Within DFT (r2SCAN), tetragonal AlReSi (space group I4mm) is found to have a net magnetic moment μ of 0.0 μB/atom.
cubic AlTlF6 (space group Fm-3m) was studied in hybrid DFT (HSE06), where its calculated min. direct gap equals 5.34 eV and its bandgap calculated with spin–orbit coupling (SOC) equals 5.35 eV.
tetragonal SnZn2Co (space group P42/mnm) was studied in DFT (r2SCAN), where its V/N equals 17 Å3/atom.
Within DFT (r2SCAN), tetragonal cesium hexatantalate (space group I4/m) is found to have a net magnetic moment μ of 0.0 μB/atom.
Within r2SCAN+rVV10, tetragonal SnPbTeSe (space group P4/nmm) is found to have a net magnetic moment μ of 0.0 μB/atom.
Within DFT (r2SCAN), the (1 1 0) facet of cubic AlSc3O (space group Pm-3m) is found to have a surface energy σ of 1.6 J m-2.
Within HSEsol, hexagonal Be4TeO7 (space group P63mc) is found to have a formation energy of -2.3 eV atom⁻¹.
Within DFT (r2SCAN), orthorhombic copper tantalum telluride (space group Fmm2) is found to have a r2SCAN phonon thermal conductivity in the a direction at room temperature from Boltzmann transport theory of 2.62 W/m·K, a r2SCAN lattice thermal conductivity κ_L in the b direction at room temperature from the phonon Boltzmann equation of 2.74 W/m·K, a phonon thermal conductivity along the c axis at room temperature from r2SCAN Boltzmann transport calculations of 1.62 W/m·K, a phonon mean free path at 50% cumulative lattice thermal conductivity at room temperature (BTE, r2SCAN) of 52.4 nm, an isotropic average of the lattice thermal conductivity tensor at room temperature without isotopic disorder (phonon Boltzmann equation, r2SCAN meta-GGA) of 2.34 W/m·K and a four-phonon scattering rate of heat-carrying phonons normalized to their total rate at room temperature (Boltzmann equation, r2SCAN functional) of 11.8 %.